DFT results

cubic strontium titanate, Sb atom occupying a Sr lattice site by r2SCAN with HSE06 band edges (remark: the host's gap is unsure) -> transition level (+3/+1) above Ev 1.46 eV, transition level (+3/+1) below Ec 1.87 eV
alpha-alumina, Co atom occupying an Al lattice site, charge state -1, 3 unpaired electrons, free-carrier scattering neglected, defect concentration 1 × 10²⁰ cm⁻³ by HSE06 (partly with r2SCAN force constants) + T-matrix and Boltzmann transport (remark: the same calculation in r2SCAN missed its lab check on dopants that give free carriers; leaves out scattering by the defect's spin or reorientation) -> average phonon-defect scattering rate at 2 THz due to the mass difference only 0.12 ns⁻¹, average phonon-defect scattering rate at 3 THz due to the mass difference only 0.73 ns⁻¹, average phonon-defect scattering rate at 4 THz due to the mass difference only 3.3 ns⁻¹, average phonon-defect scattering rate at 6 THz due to the mass difference only 58 ns⁻¹, average phonon-defect scattering rate at 8 THz due to the mass difference only 76 ns⁻¹, average phonon-defect scattering rate at 12 THz due to the mass difference only 34 ns⁻¹
loss of one H atom from adsorbed CHCC to the Ni(111) surface, leaving CCC* and H* by rev-vdW-DF2 -> breaking C-H bond distance at the TS 1.62 Å, abs(ν_imag) at the TS, rigid slab 946 cm^-1, net Bader charge of the adsorbate at the transition state -0.94 e, ΔE_ZPE‡ for the forward reaction -0.15 eV
hawleyite (cadmium sulfide), Ta at an interstitial site by DD-RSH-CAM (remark: a lower state may be missing; spin-orbit coupling matters here, and is left out; less sure for a partly filled d or f shell; this method missed its lab check) -> transition level (+4/+3) above Ev 1.34 eV, transition level (+4/+3) below Ec 1.34 eV, triple donor level (+3/+2) above Ev 1.82 eV, triple donor level (+3/+2) below Ec 0.86 eV, double donor level (+2/+1) above Ev 2.14 eV, double donor level (+2/+1) below Ec 0.54 eV
rutile SnO2 (P42/mnm), B on Sn's site, charge -1, B relaxed off the site, like an interstitial beside a vacancy, no free-carrier scattering, 1e20 defects/cm³ by PBEsol (partly with r2SCAN force constants) + T-matrix and Boltzmann transport (remark: the same calculation in r2SCAN missed its lab check on dopants that give free carriers; the defect's scattering is probably a little low) -> κL (⊥ c, 300 K) 20.4 W m-1 K-1, lattice thermal conductivity along the c axis at 300 K 27.5 W m-1 K-1
the second transition state in the aqueous cleavage of the Si-Ge bond of SiH2F-GeH3 (a cluster model of SiGe) by HF, 3 further explicit waters, etchant at 1 mol/L, associative path; at this point: Si-Ge breaks by ωB97M-V/SMD//B3LYP-D4 -> Si–Ge(leaving group) Wiberg bond index 0.39, IAO charge on the central Si atom 1.35 e, partial charge on the leaving germanium from intrinsic atomic orbital analysis -0.26 e
gaseous dichlorodioxochromium (CrO2Cl2), Cl atom (bonded to Cr; one of 2 alike), single molecule in vacuum by r2SCAN on r2SCAN+rVV10 geometries -> Q_Bader of Cl (ground state) -0.39 e, q_Bader(Cl) with the core hole (hole charge included) 0.18 e
CuAl2 (I4/mcm), free-standing 1.35 nm diameter [100] nanowire, 60 atoms per repeat, as Al40Cu20 by DFT (r2SCAN) (remark: partly reconstructed from the ideal cut) -> average change in bond distances from the unrelaxed bulk cut to the optimized geometry -0.9 %, maximum wire width measured from nucleus to nucleus 12.5 Å